Simulation summary

Task: estimate the PBEsol ΔSCF on r²SCAN+rVV10 geometries result for a surface Ni atom (bonded to 4 Si, and to C of the adsorbate; 0.3 Å above the adsorbate-free surface's top heavy atom; one of 2 alike) beside intact adsorbed W(CO)6 on pristine NiSi(010) in the Pnma setting with b as the smallest lattice parameter (adsorption density 0.89 nm⁻²) (remark: its lab check passed, but had no case like this; the thin slab distorts; the surface is metastable, as it has a lower form; its calibration, in a metal, may not carry over; a bond of the surface opens).
Answer: Ni 2p3/2 core-electron binding energy (CEBE) from E_F on a scale anchored to one measured line 853.34 eV

Q: What does RPBE ΔSCF on r²SCAN+rVV10 geometries give for a surface Ni atom (bonded to 6 Al and 4 Ni, and to B of the adsorbate; 0.1 Å below the adsorbate-free surface's top heavy atom) beside intact adsorbed BCl3 on bare NiAl(110) (coverage 1.08 per nm²) (remark: its lab check passed, but had no case like this)?
A: The Ni 2p3/2 core-electron binding energy (CEBE) from E_F on a scale anchored to one measured line is 853.20 eV and the Ni 2p3/2 core-level shift with respect to the substrate line is 0.33 eV.